Simulation summary

- trigonal ZnVBaF$_6$ (space group P312): GGA-PBEsol bulk modulus K 65 GPa
- rhombohedral InZnPtBa (space group R3m), +0.75% [0001] uniaxial strain: r²SCAN electronic DOS in a window of about ±0.2 eV centered on the Fermi energy 0.417 states/eV per atom, mean Fermi velocity ⟨v$_F$⟩ 5.334 10⁵ m/s, strain energy per atom 0.217 meV/atom, uniaxial normal stress (compression negative) 0.451 GPa
- monoclinic Ga$_2$SeS$_4$ (space group C2/m): MACE-MPA-0+D3(BJ) (machine-learned potential) (remark: doubtful: the cell and its end members may not have kept one structure) formation energy referenced to the C2/m phases of Ga$_2$Se$_5$ and Ga$_2$S$_5$ -59.20 meV/atom
- tetragonal PbSiN$_2$ (space group I-42d): WC calculated band gap 0.32 eV